Simulation summary

Task: estimate the DD-PBE0 on HSE06 geometries result for the V<sub>Ga</sub>–Be<sub>Ga</sub> center in wurtzite GaN (P6<sub>3</sub>mc, No. 186) (charge -2, spin 1, about C1 symmetry, nucleus: Ga with 4 N at 1.92 to 1.97 Å, 1.92 Å from the atom with the most spin) (remark: the isotropic part lacks core polarization).
Answer: isotropic hf interaction constant a of ⁶⁹Ga -57.4 MHz and b(⁶⁹Ga) (axial hf term, A∥ = a + 2b) 0.90 MHz

Task: estimate the r2SCAN on HSE06 geometries result for As on Ga's site in β-Ga2O3 (C2/m) (charge +1, spin 1/2, on the Ga site with 4 O at a mean 1.84 Å, about Cs symmetry, nucleus: Ga with 6 O at 1.93 to 2.07 Å, 3.35 Å from the atom with the most spin, mean of 2 alike) (remark: this charge is never the stable one; the isotropic part lacks core polarization; in a test radical the isotropic part was over 25% off the all-electron value).
Answer: isotropic hf interaction constant a of ⁶⁹Ga 45.2 MHz and b(⁶⁹Ga) (axial hf term, A∥ = a + 2b) 2.73 MHz